Computed values

DFT-r2SCAN run on CuIn2Ga8 [#123] finished: ω_p = 7.75 eV, rms Fermi velocity ⟨v_F²⟩^(1/2) = 11.2 ×10⁵ m/s, product of electrical resistivity ρ and carrier mean free path λ = 9.71 ×10⁻¹⁶ Ω m², minimum plasma frequency = 5.51 eV, maximum plasma energy ħω_p = 8.66 eV, product of resistivity and electron mean free path along the most favourable axis = 8.00 ×10⁻¹⁶ Ω m²